Calculated properties

4H-SiC (P63mc), Al on Si's site next to interstitial F, 4H polytype, charge -1, spin 1/2, on the hexagonal site of Si, about C1 symmetry, nucleus: Si with 4 C at 1.83 to 1.89 Å, 1.83 Å from the atom with the most spin, mean of 2 alike by r2SCAN on HSE06 geometries (remark: this charge is never the stable one) -> local spin population from Voronoi analysis 0.008 electrons
vacant O site near the interface of orthorhombic-phase HfO2(100) on amorphous SiO2, o-HfO2, d = 4.5 Å from interface 1, 3 Hf neighbours by HISS (remark: one site in one model; the same calculation in HSE06 missed its lab check) -> Et − EV (+1/0, o-HfO2) 4.89 eV, Et − EV (0/-2, o-HfO2) 6.12 eV
α-cristobalite SiO2(101) surface with 4.9 single silanol groups per nm², C atom (in C12H31GaN3; bonded to 3 H and C; C-C 1.53 Å; one of 5 alike) of reacted Ga(NEt2)3 (turned into C12H31GaN3 (with H from the slab, on O)), coverage 0.61 × 10¹⁴ cm⁻² by r2SCAN on r2SCAN+rVV10 geometries (remark: other products may be lower) -> ground-state q_Bader(C) 0.02 e, atoms-in-molecules (AIM) charge on C with the core vacancy present and its charge counted -1.12 e, ΔN_Bader of the adsorbate (core-hole state minus ground state, overestimates charge transfer) 0.08, spread of the C 1s initial-state shifts across like atoms (highest minus lowest) 0.63 eV
gas-phase dissociative electron attachment e⁻ + ZrH(iPr)3 → ZrH(iPr)2 + iPr⁻ by r2SCAN-D4//ωB97X-D3(BJ) (remark: not checked against measurements) -> thermodynamic threshold (T = 0 K) 2.94 eV
GaN (gallium mononitride) (P6_3mc, No. 186), sodium interstitial at a perfect basal screw dislocation with b = 1/3⟨11-20⟩, Burgers vector 1/3⟨11-20⟩, line along ⟨11-20⟩, core structure: shuffle set, in the middle of a six-membered ring, one defect per 12.7 Å of line by dielectric-dependent r2SCAN hybrid on r2SCAN geometries (remark: the same calculation in r2SCAN missed its lab check in Si; the core shifts or is rebuilt, so it depends on the defects' spacing) -> binding energy to the dislocation in charge state +1 (positive = attractive) 0.74 eV
beta-gallium sesquioxide (C2/m, No. 12), Hf at the Ga position paired with the O self-interstitial (Hf_Ga–O_i), charge 0, spin 1/2, on the Ga site with 6 O at a mean 2.00 Å, about C1 symmetry, nucleus: O with 3 Ga at 1.84 to 1.94 Å, 2.2 Å from the atom with the most spin by HSE (remark: this charge is never the stable one) -> smallest-magnitude principal value of the ¹⁷O hyperfine tensor -22.7 MHz, intermediate-magnitude principal value of the ¹⁷O hyperfine tensor -23.3 MHz, ¹⁷O HFC principal value Aii (greatest in magnitude) -90.4 MHz, core-polarization contribution to the ¹⁷O isotropic hyperfine coupling constant 18.6 MHz
AlN (aluminium nitride), B at the Al position paired with B at the Al position (B_Al–B_Al), charge -1, spin 1/2, about C1 symmetry, nucleus: Al with 4 N at 1.88 to 2.01 Å, 3.18 Å from the atom with the most spin by PBEsol on HSE06 geometries (remark: this charge is never the stable one; the isotropic part lacks core polarization) -> isotropic hyperfine parameter a for ²⁷Al 93.9 MHz, ²⁷Al dipolar hyperfine coupling b (A∥ = a_iso + 2b) 2.83 MHz
wurtzite GaN with Zn on 8.33% of the cation sites and Si on 8.33% of the cation sites, (0001) film at 0% biaxial strain, one quasi-random Ga40Zn4Si4N48 cell, uniform polarization reversal through the layered hexagonal structure by GGA-PBEsol (remark: not checked against measurements) -> polarization reversal barrier 523.6 meV per formula unit, energy difference between the reversed and initial states at fixed dopant positions 0.6 meV per formula unit, Ps = ΔP/2 along the c axis 135.3 μC/cm2
gas-phase dissociative electron attachment e⁻ + AsMe2(OiPr) → AsMe(OiPr) + CH3⁻ by CCSD(T)//ωB97X-D3(BJ) (remark: not checked against measurements) -> thermodynamic threshold (T = 0 K) 2.64 eV
unsupported 6-cation-layer slab model of the rutile (P42/mnm) TiO2 (110) surface, bare 2×1 supercell of 38 Å² with 1 Ba substituting for Ti and 1 O vacancy, dopants in cation layer 2 from the surface by r2SCAN on r2SCAN+rVV10 geometries (remark: not checked against measurements) -> solution energy (taking up rock-salt BaO and giving off rutile TiO2) 0.257 eV per Ba, ΔE_vac(doped) − ΔE_vac(undoped) with ΔE_vac taken as dopant-side face minus far face 0.31 eV
monoclinic zirconium(IV) oxide, Nb at the Zr position paired with interstitial H (Nb_Zr–H_i), charge +1, C1 symmetry, local vibrational mode: the highest of 2, mainly a stretch of O-H by RPBE at r2SCAN's lattice -> harmonic vibrational wavenumber 3401 cm^-1
Si2N2O (disilicon dinitride oxide), primary O recoil, sinoite structure with c < b < a, coordination 2 Si, 200-atom supercell at 0 K, recoil ≈3° away from [001], 79° from the nearest bond vector, path missing the O atom 4.8 Å ahead by 0.2 Å, one trajectory with a 17.2 eV recoil by r2SCAN molecular dynamics (remark: may be off, as a trajectory didn't conserve energy well) -> excess potential energy over the defect-free crystal at t = 3.12 fs 0.57 eV, excess potential energy over the defect-free crystal at t = 3.91 fs 0.88 eV, excess potential energy over the defect-free crystal at t = 5.48 fs 1.74 eV, excess potential energy over the defect-free crystal at t = 8.71 fs 4.51 eV, excess potential energy over the defect-free crystal at t = 12.22 fs 7.89 eV, excess potential energy over the defect-free crystal at t = 18.81 fs 10.84 eV
bare anatase TiO2(101), ordered monolayer of the phosphonic acid C11H23O3P (R-PO(OH)2 → RPO3H* + H*, R = undec-10-enyl, H* on a surface anion), 5.17 molecules per nm², 2 per cell by r2SCAN+rVV10 on rev-vdW-DF2 geometries (remark: this kind of calculation missed its lab check; such changes were mostly too negative; protons moved, so the layer isn't quite the equation's product) -> vacuum level shift ΔE_vac on coating, excluding band bending -1.13 eV
In-Ga-Zn oxide (amorphous, 2:1:1 metal atomic ratio), O atom (bonded to 3 In and 1 Ga; 3.56 Å from the defect) at an O vacancy with one H 2.6 Å away (charge -1; as H on metal; the missing O was bonded to 2 In and 2 Zn; the metals nearest to the vacant site are Zn at 1.6 Å, In at 1.9 Å, In at 2.1 Å, Zn at 2.5 Å and Zn at 3.5 Å) by r²SCAN (remark: such values missed their lab check; a learned potential made the glass; metals trap two of the electrons, and in HSE06 such forms are almost never as stable as charge +1) -> C_Q(¹⁷O) 3.18 MHz, asymmetry ηQ of the quadrupole coupling tensor 0.17
α-aluminum(III) oxide, Ga at the Al position paired with interstitial H (Ga_Al–H_i), total magnetic moment 0 μB for q = +1 and 1 μB for q = 0, metastable configuration at q = 0 by DD-r2SCAN (remark: one charge is never the lowest (negative U); from an extrapolated curve; such values missed their lab check) -> reorganisation energy λ for q = 0, starting at the q = +1 equilibrium geometry 1.97 eV, Huang–Rhys factor in charge state 0, starting from the geometry of charge state +1 35
InAs(111)B-2×2 free of foreign adsorbates, reaction AsH2C(CH3)3(g) → AsHC(CH3)3* + H* (dissociative adsorption) at two atoms of one trimer (bare As and bare As), cell cross-section 1.92 nm² parallel to the surface by HSE06-D3(BJ)//r2SCAN+rVV10 (remark: r2SCAN+rVV10 missed its lab check on barriers) -> activation barrier relative to the adsorbed state 1.99 eV, relative energy of the transition state (zero = separated reactants) 1.32 eV, reverse activation barrier Ea(rev) 1.97 eV, overall activation energy, largest rise from any state to a later one 1.99 eV
intermediate in the aqueous oxidation of the Si-Ge bond of Si(OH)F2-GeH3 (a cluster model of SiGe) by peracetic acid, 3 further explicit waters, etchant at 1 mol/L, multistep oxidation; at this point: adduct by B3LYP-D4/C-PCM -> d(Si–Ge) for the bond to the leaving group 2.410 Å
In-Ga-Zn oxide (amorphous, 2:1:2 metal atomic ratio), O atom (bonded to 2 In and 1 Ga; 3.59 Å from the defect) at interstitial H (charge -1; as a hydroxyl; nearest metals Ga at 2.3 Å, Ga at 2.5 Å, Ga at 2.6 Å, Zn at 2.6 Å and In at 2.6 Å) by r²SCAN (remark: not checked against measurements; a learned potential made the glass; metals trap two of the electrons, and in HSE06 such forms are almost never as stable as charge +1; includes a lasting rearrangement of the glass; without the cell's charged background, about 0.2 eV higher per unit of positive charge; with the core hole its sign may differ) -> initial-state chemical shift of the O 1s binding energy from its mean in the defect-free film -0.07 eV, O 1s binding energy shift in the initial-state approximation, relative to the same atom without the defect 0.27 eV
MgZn7Se8 (F-43m), Re on Zn's site, an ordered alloy, on the 4b site with 4 Se neighbours at a mean 2.47 Å by r²SCAN (remark: the spin is unsure) -> Re local moment for q = 0 (PAW sphere) 3.73 μB
rhombohedral LaAlO3 (R-3c), Hf on Al's site next to Sr on La's site, in its lowest form at each charge by DD-r2SCAN (remark: rough, as the host's stress is far from linear; not checked against measurements) -> lowest principal value of the force dipole tensor at defect charge q = 0 (positive when it dilates the crystal) 19.3 eV, middle principal value of the elastic dipole tensor Pij at q = 0 (positive = expands the crystal) 20.4 eV, largest principal value of the elastic dipole tensor in charge state 0 (positive for lattice expansion) 21.4 eV
one Sr atom incorporated in the a-SiC:H network with 42% H, charge q = 0, average of all cells by r²SCAN (remark: not checked against measurements; the glass is a bond-switching model; a lower path may be missing; charge or spin leaves the guest in some cells) -> energy barrier to migrate 10 Å from the most stable site 2.78 eV
amorphous In-Ga mixed oxide with a molar In-to-Ga ratio of 1:5, O atom (bonded to 1 In and 2 Ga; 3.20 Å from the defect) at interstitial H (charge -1; as a hydroxyl; nearest metals Ga at 2.6 Å, Ga at 2.7 Å, Ga at 2.8 Å, Ga at 2.9 Å and Ga at 3.0 Å) by LAK on r2SCAN geometries (remark: such values missed their lab check; a learned potential made the glass; metals trap two of the electrons, and in HSE06 such forms are almost never as stable as charge +1; includes a lasting rearrangement of the glass) -> C_Q(¹⁷O) 5.66 MHz
Ru(Me-amd)2(CO) adsorbed on Al/Ru-terminated RuAl(110), Me-amd: N,N'-dimethylacetamidinate by r2SCAN+rVV10//rev-vdW-DF2 (remark: the same calculation in rev-vdW-DF2 missed its lab check; the slab's lower magnetic state isn't used) -> formation energy referenced to solid Ru and gas-phase CH4, NH3, H2O and H2 8.68 eV
fivefold site of CrF3(01-12), reaction Cr(hfac)* + 2 F* → Cr vacancy + CrF2(hfac)(g) at a top Cr atom (originally bonded to 5 F), simulation cell with a 1.27 nm² cross-section parallel to the surface by rev-vdW-DF2//r2SCAN+rVV10 (remark: not checked against measurements; includes a rearrangement of the surface; its electronic state is in doubt) -> desorption energy of the volatile etch product 5.71 eV
SiH2Cl adsorbed on the Co/Si-terminated (100) surface of CoSi precovered with 1.3 iPr-amd per nm², 1.56 nm² cell, iPr-amd: N,N'-diisopropylacetamidinate by optB88-vdW//rev-vdW-DF2 (remark: the same calculation in rev-vdW-DF2 missed its lab check on clean surfaces) -> E_f [SiH4(g)/HCl(g)/H2(g) reference] -2.35 eV
amorphous phase of Nb2O5, one N2 molecule, site of lowest insertion energy in one supercell, nearest atom of the unperturbed glass 2.73 Å from its center, tightest contact N–O 2.66 Å by PBE0-D3(BJ) on r2SCAN+rVV10 geometries (remark: not checked against measurements; a learned potential made the glass) -> gas insertion energy E_ins (w.r.t. the free gas, negative for binding) 0.12 eV
CH2CH2I(a) → C2H4(a) + I(a) on the Pt(111) facet by r2SCAN+rVV10//rev-vdW-DF2 (remark: the same calculation in rev-vdW-DF2 missed its lab check) -> intrinsic activation energy of the surface step, from the adsorbed reactant 0.06 eV
the gas-phase protolysis GeCl4 + (CH3)2NNH2 → GeCl3NHN(CH3)2 + HCl by ωB97M-V//ωB97X-D3(BJ) -> Eckart tunneling correction factor for the highest transition state at 100 °C 1, Eckart tunneling correction factor for the highest transition state at 200 °C 1, Eckart tunneling correction factor for the highest transition state at 300 °C 1, Eckart tunneling correction factor for the highest transition state at 400 °C 1
amorphous In-Ga-Zn oxide (In:Ga:Zn = 1:1:4), Zn atom (neighbours O at 1.93, 1.95, 1.96 and 2.04 Å; nearest metal Zn at 2.82 Å; 4.26 Å from the defect) at an O vacancy (charge +1; the missing O was bonded to 4 Zn; nearest metals Zn at 1.8 Å, Zn at 2.1 Å, Zn at 3.1 Å, Zn at 3.2 Å and In at 3.4 Å) by r²SCAN (remark: a learned potential made the glass; it may ionize in a larger cell; this form is never the stable one in HSE06) -> l = 0 component of the spin population in the atom's PAW augmentation sphere 0.002 electrons, p-orbital spin population in the atom's PAW sphere 0.001 electrons, d-projected spin population within the atomic PAW sphere 0.001 electrons
baddeleyite-type hafnium(IV) oxide, Lu at the Hf position paired with Sn at the Hf position (Lu_Hf–Sn_Hf), charge 0, spin 1/2, about C1 symmetry, nucleus: O with 3 Hf at 2.04 to 2.13 Å, 2.79 Å from the atom with the most spin by r2SCAN on HSE06 geometries (remark: in a test radical the isotropic part was over 25% off the all-electron value) -> isotropic hyperfine parameter a for ¹⁷O -4.18 MHz, ¹⁷O dipolar hyperfine coupling T (A∥ = a_iso + 2T) -4.61 MHz
one Pb atom on free-standing monolayer h-BN with a four-atom hole (one N and its three neighbours) whose 6 rim atoms are replaced by O, at the transition state for passing through by r2SCAN+rVV10 -> structural deformation energy of the sheet 0.18 eV
In-substituted polar orthorhombic HfO2 with In on 6.25% of cation sites and 1.56% of the O sites vacant to compensate it, lattice-matched to the polar phase's (001) plane under +2% biaxial strain, own minimum-energy orientation, cation disorder from a single Hf30In2O63 SQS by r2SCAN+rVV10 -> effective number of nearest neighbors of In 6.0, mean bond length of indium atoms 2.191 Å, effective number of nearest neighbors of Hf 6.6, mean bond length of hafnium atoms 2.137 Å, effective number of nearest neighbors of O 3.4, mean bond length of oxygen atoms 2.139 Å